[DFT (r2SCAN)] Ca2Ni6P3 [P-62m], (10-10) surface, no spin: E_surf = 0.93 J/m^2
[DFT (r2SCAN)] monoclinic Zr2TiSnO8 (zirconium titanium tin oxide) [P2, no. 3], (110) surface plane: E_surf = 1.42 J/m^2
[r²SCAN+rVV10] orthorhombic CdNb2O6 (cadmium niobium oxide) [Pbcn, no. 60], (010) surface plane: E_surf = 1.09 J/m^2
[r²SCAN+rVV10] tetragonal intermetallic InBi [P4/nmm, no. 129], (001) surface plane: E_surf = 0.33 J/m^2
[r²SCAN+rVV10] monoclinic intermetallic Ag5Cd3 [C2/m, no. 12], (001) surface plane: E_surf = 1.21 J/m^2
[DFT (r2SCAN)] rhombohedral intermetallic Lu2ScNi9 [R3m, no. 160], (10-11) surface plane: E_surf = 2.11 J/m^2
[DFT (r2SCAN)] tetragonal intermetallic HgPb3 [P4/mmm, no. 123], (110) surface plane: E_surf = 0.32 J/m^2
[DFT (r2SCAN)] orthorhombic intermetallic Sc6Rh2Al [Immm, no. 71], (101) surface plane: E_surf = 1.49 J/m^2
[DFT (r2SCAN)] NiRhAs [Pnma], (210) surface, no spin: E_surf = 1.19 J/m^2
[DFT (r2SCAN)] half-Heusler HfRuSb, (111) surface plane: E_surf = 1.49 J/m^2
[DFT (r2SCAN)] tetragonal intermetallic CaZn3Ga [I4mm, no. 107], (112) surface plane: E_surf = 0.96 J/m^2
[r²SCAN+rVV10] trigonal SrSiTeO6 [P312, no. 149], (11-22) surface plane: E_surf = 1.20 J/m^2
[DFT (r2SCAN)] cubic intermetallic La3Ni4Ga4 [I-43m, no. 217], (100) surface plane: E_surf = 1.40 J/m^2
[DFT (r2SCAN)] trigonal Hf3C2N [P-3m1, no. 164], (10-13) surface plane: E_surf = 2.17 J/m^2
[r²SCAN+rVV10] monoclinic Hf3C2O [C2/m, no. 12], (20-3) surface plane: E_surf = 2.28 J/m^2
[DFT (r2SCAN)] monoclinic SnW2O8 (tin tungsten oxide) [P2/c, no. 13], (011) surface plane: E_surf = 0.48 J/m^2
[r²SCAN+rVV10] orthorhombic Ba2MgP2 (barium magnesium phosphide) [Cmc21, no. 36], (021) surface plane (remark: may be polar): E_surf = 0.79 J/m^2
[DFT (r2SCAN)] tetragonal intermetallic ZrAuAl2 [P4/mmm, no. 123], (111) surface plane: E_surf = 1.66 J/m^2
[DFT (r2SCAN)] trigonal Li2BaMg(PO4)2 [P-3, no. 147], (0001) surface plane: E_surf = 0.71 J/m^2
[DFT (r2SCAN)] tetragonal intermetallic PrGa2Al2 [I4/mmm, no. 139], (114) surface plane: E_surf = 0.85 J/m^2
[r²SCAN+rVV10] trigonal TmAgTe2 (thulium silver telluride) [P-3m1, no. 164], (10-11) surface plane, alternative slab cut (remark: may be polar): E_surf = 0.63 J/m^2
[r²SCAN+rVV10] orthorhombic BaLaZnTe3 (barium lanthanum zinc telluride) [Pnma, no. 62], (100) surface plane: E_surf = 0.52 J/m^2
[DFT (LDA)] monoclinic YAl3N4 (yttrium aluminum nitride) [Cm, no. 8], (11-1) surface plane: E_surf = 1.56 J/m^2
[DFT (r2SCAN)] orthorhombic Ta2Si (tantalum silicide) [Fddd, no. 70], (100) surface plane: E_surf = 2.74 J/m^2